Crystal, Space group, Method, Formation energy [eV/atom]
MnCo4Ga2Al intermetallic, P4/mmm, r²SCAN, -0.29
Hg4O2BrF, Pc, r2SCAN+D4, -0.66
FeLi2SiO4, P21, r2SCAN+U, -2.47
HfOS, P3m1, r2SCAN+rVV10, -2.63